Computed values

HSE06 on r2SCAN+rVV10 geometries predicts that gadolinium-doped wurtzite GaN (33.3% of cation sites) ((0001) film at +3% biaxial strain, one quasi-random Ga32Gd16N48 cell, uniform polarization reversal through the layered hexagonal structure) (remark: not checked against measurements) has a barrier height for polarization switching of 257.3 meV per formula unit.

PBEsol gives polar orthorhombic (Pca21) HfO2 with Y on 6.25% of the cation sites and compensating vacancies on 1.56% of the O sites, with the dopants filling adjacent cation planes in turn, normal to the polar phase's c axis (stress-free, Hf30Y2O63 cell, uniform polarization reversal with the polar and spacer layers swapping roles) (remark: not checked against measurements; another path to the same state is lower) a barrier height for polarization switching of 91.8 meV per formula unit.

r2SCAN gives ZrO2 (polar orthorhombic, No. 29) doped with Sc and W on 12.5% and 6.25% of the cation sites respectively (stress-free, one quasi-random Zr26Sc4W2O64 cell, uniform polarization reversal with oxygen crossing the cation planes, through Pbcm) (remark: not checked against measurements) a barrier height for polarization switching of 157.0 meV per formula unit, an energy difference between the reversed and initial states at fixed dopant positions of 0.1 meV per formula unit and a half the switched polarization along c of 72.5 μC/cm².

HSE06 on r2SCAN+rVV10 geometries predicts that (Be, Hf)-codoped w-AlN with Be on 12.5% and Hf on 12.5% of cation sites (stress-free, one quasi-random Al36Be6Hf6N48 cell, lowest unconstrained path found for polarization reversal in 48 formula units) (remark: not checked against measurements) has a barrier height for polarization switching of 56.4 meV per formula unit.